Calculated properties

Calculations on perovskite SrTiO3 ((110) film at +0.5% biaxial strain, space group Cc, pseudocubic axes a ≤ b) with GGA-PBEsol (remark: the same calculation in PBEsol on the r2SCAN+rVV10 structure missed its lab check) yield an optical permittivity along a of 6.12, an optical permittivity along b of 6.12 and an optical permittivity along c of 5.98.

With GGA-PBEsol, we obtain for rutile TiO2 codoped with 1 Sr_Ti and 2 F_O per 8 f.u. (minimum-energy arrangement among those tried, cell and ions relaxed to zero stress, Imm2, a ≤ b along the undistorted rutile axes) (remark: the same calculation in PBEsol on the r2SCAN+rVV10 structure missed its lab check) an optical permittivity along a of 5.32, an optical permittivity along b of 5.32 and an optical permittivity along c of 5.63.

With GGA-PBEsol, we obtain for Ruddlesden-Popper Sr3Ti2O7 ((001) film at +0.5% biaxial strain, space group I4/mmm, the ideal Ruddlesden-Popper cell's axes a ≤ b) (remark: the same calculation in PBEsol on the r2SCAN+rVV10 structure missed its lab check) an optical permittivity along a of 5.52, an optical permittivity along b of 5.52 and an optical permittivity along c of 5.28.

With DFT-LDA, we obtain for rocksalt-structured SrO (stress-free, space group Fm-3m, pseudocubic axes a ≤ b ≤ c) (remark: the same calculation in PBEsol on the r2SCAN+rVV10 structure missed its lab check) an optical permittivity along a of 3.88, an optical permittivity along b of 3.88 and an optical permittivity along c of 3.88.

With GGA-PBEsol, we obtain for perovskite SrTiO3 with 4 Sr replaced by Ba in a supercell of 8 formula units (one quasi-random cell, (001) film clamped to the lattice of SrMoO3, space group Cc, pseudocubic axes a ≤ b) (remark: the same calculation in PBEsol on the r2SCAN+rVV10 structure missed its lab check; for one orientation of the dopants) an optical permittivity along a of 6.04, an optical permittivity along b of 6.04 and an optical permittivity along c of 6.24.

With GGA-PBEsol, we obtain for a superlattice built from repeated rutile TiO2/SnO2 (100) bilayers (2 cation layers alternating with 2, unstressed Pc phase, parent rutile axes) (remark: the same calculation in PBEsol on the r2SCAN+rVV10 structure missed its lab check) an optical permittivity along a of 5.32, an optical permittivity along b of 5.53 and an optical permittivity along c of 6.00.

Calculations on CaTiO3 in its perovskite form ((001) film clamped to the lattice of SrRuO3, space group Pmn21, pseudocubic axes a ≤ b) with DFT-LDA (remark: the same calculation in PBEsol on the r2SCAN+rVV10 structure missed its lab check) yield an optical permittivity along a of 5.83, an optical permittivity along b of 5.83 and an optical permittivity along c of 6.13.

With PBEsol on r2SCAN+rVV10 geometries, we obtain for rocksalt-structured MgO ((111) film clamped to the lattice of TiN, space group R-3m, pseudocubic axes a ≤ b ≤ c) (remark: this method missed its lab check; functionals give different space groups) an optical permittivity along a of 3.17, an optical permittivity along b of 3.17 and an optical permittivity along c of 3.17.